| compound | space group | system | theory | remark | result |
|---|---|---|---|---|---|
| Ba$_{3}$Cr$_{2}$S$_{6}$ | No. 167 | temperature: 300 | Boltzmann equation in the hybrid HSE06 | without scattering by spins | mean lattice thermal conductivity at 300 K by the Boltzmann equation in HSE06 2.07 W/(m K); lattice thermal conductivity in its worst direction at 300 K by the Boltzmann equation in HSE06 1.64 W/(m K); ratio of the best direction's lattice thermal conductivity to the worst's at 300 K by the Boltzmann equation in HSE06 1.79 |
| BeAl$_{2}$Te$_{4}$ | No. 82 | temperature: 300 | Boltzmann equation in the hybrid HSE06 | - | mean lattice thermal conductivity at 300 K by the Boltzmann equation in HSE06 9.51 W/(m K); lattice thermal conductivity in its worst direction at 300 K by the Boltzmann equation in HSE06 9.43 W/(m K); ratio of the best direction's lattice thermal conductivity to the worst's at 300 K by the Boltzmann equation in HSE06 1.01; mean width of the phonons, as a share of their frequency, at 300 K by the Boltzmann equation in HSE06 0.50 %; share of the lattice thermal conductivity that is tunnelling between modes at 300 K by the Boltzmann equation in HSE06 0.38 % |
| calcium ferrite-type strontium indate | - | temperature: 300 | Boltzmann equation in the hybrid HSE06 | - | mean lattice thermal conductivity at 300 K by the Boltzmann equation in HSE06 6.41 W/(m K); lattice thermal conductivity in its worst direction at 300 K by the Boltzmann equation in HSE06 4.58 W/(m K); ratio of the best direction's lattice thermal conductivity to the worst's at 300 K by the Boltzmann equation in HSE06 2.10; mean width of the phonons, as a share of their frequency, at 300 K by the Boltzmann equation in HSE06 2.22 %; share of the lattice thermal conductivity that is tunnelling between modes at 300 K by the Boltzmann equation in HSE06 6.86 % |
| wolframite-type gallium tantalate | - | temperature: 300 | Boltzmann equation in the hybrid HSE06 | - | mean lattice thermal conductivity at 300 K by the Boltzmann equation in HSE06 9.07 W/(m K); lattice thermal conductivity in its worst direction at 300 K by the Boltzmann equation in HSE06 6.45 W/(m K); ratio of the best direction's lattice thermal conductivity to the worst's at 300 K by the Boltzmann equation in HSE06 1.73; mean width of the phonons, as a share of their frequency, at 300 K by the Boltzmann equation in HSE06 1.95 %; share of the lattice thermal conductivity that is tunnelling between modes at 300 K by the Boltzmann equation in HSE06 5.25 % |
| CdInAlS$_{4}$ | No. 82 | temperature: 300 | Boltzmann equation in the hybrid HSE06 | - | mean lattice thermal conductivity at 300 K by the Boltzmann equation in HSE06 7.22 W/(m K); lattice thermal conductivity in its worst direction at 300 K by the Boltzmann equation in HSE06 6.90 W/(m K); ratio of the best direction's lattice thermal conductivity to the worst's at 300 K by the Boltzmann equation in HSE06 1.14; mean width of the phonons, as a share of their frequency, at 300 K by the Boltzmann equation in HSE06 1.43 % |
| hexagonal lanthanum oxide | No. 164 | temperature: 300 | Boltzmann equation in the hybrid HSE06 | - | mean lattice thermal conductivity at 300 K by the Boltzmann equation in HSE06 3.26 W/(m K); lattice thermal conductivity in HSE06 at 300 K in the worst direction 3.09 W/(m K); ratio of the best direction's lattice thermal conductivity to the worst's at 300 K by the Boltzmann equation in HSE06 1.08; mean width of the phonons, as a share of their frequency, at 300 K by the Boltzmann equation in HSE06 4.72 %; share of the lattice thermal conductivity that is tunnelling between modes at 300 K by the Boltzmann equation in HSE06 9.28 % |
| Tm$_{6}$MnSn$_{2}$S$_{14}$ | No. 143 | temperature: 300 | Boltzmann equation in the hybrid HSE06 | without scattering by spins | mean lattice thermal conductivity at 300 K by the Boltzmann equation in HSE06 0.86 W/(m K); lattice thermal conductivity in its worst direction at 300 K by the Boltzmann equation in HSE06 0.75 W/(m K); ratio of the best direction's lattice thermal conductivity to the worst's at 300 K by the Boltzmann equation in HSE06 1.45 |
| PtSnO$_{4}$ | No. 109 | temperature: 300 | Boltzmann equation in the hybrid HSE06 | - | mean lattice thermal conductivity at 300 K by the Boltzmann equation in HSE06 35.85 W/(m K); lattice thermal conductivity in its worst direction at 300 K by the Boltzmann equation in HSE06 29.52 W/(m K); ratio of the best direction's lattice thermal conductivity to the worst's at 300 K by the Boltzmann equation in HSE06 1.64; mean width of the phonons, as a share of their frequency, at 300 K by the Boltzmann equation in HSE06 0.52 %; share of the lattice thermal conductivity that is tunnelling between modes at 300 K by the Boltzmann equation in HSE06 1.22 % |
| Ag$_{2}$BeSiTe$_{4}$ | No. 82 | temperature: 300 | Boltzmann equation in the hybrid HSE06 | - | mean lattice thermal conductivity at 300 K by the Boltzmann equation in HSE06 1.87 W/(m K); lattice thermal conductivity in its worst direction at 300 K by the Boltzmann equation in HSE06 1.69 W/(m K); ratio of the best direction's lattice thermal conductivity to the worst's at 300 K by the Boltzmann equation in HSE06 1.16; mean width of the phonons, as a share of their frequency, at 300 K by the Boltzmann equation in HSE06 2.55 % |
| double perovskite La$_{2}$MnTiO$_{6}$ | - | temperature: 300 | Boltzmann equation in the hybrid HSE06 | without scattering by spins | mean lattice thermal conductivity at 300 K by the Boltzmann equation in HSE06 3.35 W/(m K); lattice thermal conductivity in its worst direction at 300 K by the Boltzmann equation in HSE06 2.75 W/(m K); ratio of the best direction's lattice thermal conductivity to the worst's at 300 K by the Boltzmann equation in HSE06 1.35 |
| BaGeTeO$_{6}$ | No. 149 | temperature: 300 | Boltzmann equation in the hybrid HSE06 | - | mean lattice thermal conductivity at 300 K by the Boltzmann equation in HSE06 8.03 W/(m K); lattice thermal conductivity in its worst direction at 300 K by the Boltzmann equation in HSE06 4.26 W/(m K); ratio of the best direction's lattice thermal conductivity to the worst's at 300 K by the Boltzmann equation in HSE06 2.33; mean width of the phonons, as a share of their frequency, at 300 K by the Boltzmann equation in HSE06 1.10 %; share of the lattice thermal conductivity that is tunnelling between modes at 300 K by the Boltzmann equation in HSE06 2.21 % |
| SrCrReO6 | P312 | temperature: 300 | Boltzmann equation in the hybrid HSE06 | without scattering by spins | mean lattice thermal conductivity at 300 K by the Boltzmann equation in HSE06 4.62 W/(m K); lattice thermal conductivity in its worst direction at 300 K by the Boltzmann equation in HSE06 3.23 W/(m K); ratio of the best direction's lattice thermal conductivity to the worst's at 300 K by the Boltzmann equation in HSE06 1.64 |
| AgZn2AlTe4 | I-42m | temperature: 300 | Boltzmann equation in the hybrid HSE06 | - | mean lattice thermal conductivity at 300 K by the Boltzmann equation in HSE06 4.85 W/(m K); lattice thermal conductivity in its worst direction at 300 K by the Boltzmann equation in HSE06 4.66 W/(m K); ratio of the best direction's lattice thermal conductivity to the worst's at 300 K by the Boltzmann equation in HSE06 1.06; mean width of the phonons, as a share of their frequency, at 300 K by the Boltzmann equation in HSE06 1.31 %; share of the lattice thermal conductivity that is tunnelling between modes at 300 K by the Boltzmann equation in HSE06 1.58 % |